Calculated properties

Task: estimate the DFT-PBEsol result for the (100) surface of YAu [Cmcm] (9.2 Å film).
Answer: calculated E_g 0.00 eV